Computed values

AM05 predicts that Ge1 Ni6 Si2 (P-6, No. 174) (on the lattice of Pd6GeSi2) has a D(E) averaged from about 0.2 eV below to about 0.2 eV above E_F of 0.404 states/eV per atom. LDA predicts that Al1 As1 Ca4 (P4/mmm, No. 123) has a D(E) averaged from about 0.2 eV below to about 0.2 eV above E_F of 0.408 states/eV per atom. HSE06 gives LaTaSi (P4/nmm) (on the lattice of LaZrSi) a D(E) averaged from about 0.2 eV below to about 0.2 eV above E_F of 0.593 states/eV per atom. OFR2 predicts that VMo3Ru4 (P-6m2) has a D(E) averaged from about 0.2 eV below to about 0.2 eV above E_F of 0.987 states/eV per atom, a spin polarisation of the electronic states near the Fermi level of -0.31 % and a largest on-site spin moment of 0.883 μ_B. HSE06 predicts that VNb2N3 (Cm) (on the lattice of TaNb2N3) has a D(E) averaged from about 0.2 eV below to about 0.2 eV above E_F of 0.045 states/eV per atom. PBEsol predicts that Cu3 V2 (I4/mmm, No. 139) has a D(E) averaged from about 0.2 eV below to about 0.2 eV above E_F of 0.975 states/eV per atom, a Hill shear modulus of 51.86 GPa, a VRH-averaged elastic modulus E of 142.1 GPa, an elastic modulus C11 of 270.0 GPa, an elastic modulus C12 of 91.92 GPa and an elastic modulus C13 of 175.2 GPa. r²SCAN+SOC gives Sb2Ga2PAs3 (Pmm2) a D(E) averaged from about 0.2 eV below to about 0.2 eV above E_F of 0.434 states/eV per atom. r2SCAN gives Au2 Ca1 Ga1 Mg1 (I-4m2, No. 119) a D(E) averaged from about 0.2 eV below to about 0.2 eV above E_F of 0.456 states/eV per atom, a direction-averaged ω_p of 5.886 eV, an unscreened plasma energy in the basal plane of 6.002 eV, a free-carrier plasma energy in the c direction of 5.647 eV, a mean ρ_0 × λ over crystal directions of 11.62 10⁻¹⁶ Ω m² and a ρ_0λ within the basal plane of 10.76 10⁻¹⁶ Ω m².